Calculated properties

1. Sc2CuO in R3m, rhombohedral: r2SCAN (remark: without LO-TO splitting) highest phonon wavenumber at q = 0 (without LO–TO splitting) 362 cm^-1
2. Mn2HfO6 in P-31m, trigonal: SevenNet-0 (machine-learned potential) (remark: not the ground state) elastic stiffness constant C44 104.6 GPa, Poisson's ratio (Voigt–Reuss–Hill average) 0.337, longitudinal wave speed c_L in a polycrystal 7.241 km s⁻¹, S-wave velocity of the polycrystalline material 3.595 km s⁻¹, Debye temperature Θ_D from the average sound velocity 545.7 K
3. Sc2SiS in R-3m: BEEF-vdW lowest optical phonon frequency at Γ (imaginary shown as negative) 182.2 cm^-1
4. Hg3Na2KSbP in R3m, rhombohedral: PET-OMAD-S (machine-learned potential) (remark: doubtful: it relaxed to a cell whose proportions differ from the given one's by over 8%) lowest optical phonon frequency at Γ (imaginary shown as negative) -26.19 cm^-1
5. Ag3Au in I4/mmm, tetragonal, biaxially strained by -3% in the (001) plane: HSE06 density of states within about 0.2 eV of the Fermi energy 0.222 states/eV per atom, Fermi-surface average of v_F 15.12 10⁵ m/s, elastic strain energy 10.79 meV per atom, mean in-plane stress σ_∥ (positive = tensile) -3.632 GPa
6. ordered Mg0.5Hg0.5O in R-3m, rhombohedral: r2SCAN (remark: without LO-TO splitting) highest phonon wavenumber at q = 0 (without LO–TO splitting) 679 cm^-1
7. brannerite-type manganese(II) metavanadate: r2SCAN50 largest local spin magnetic moment μ_spin 4.626 Bohr magnetons
8. Ga3AuLa in I4mm, tetragonal: LAK density of states within about 0.2 eV of the Fermi energy 0.263 states/eV per atom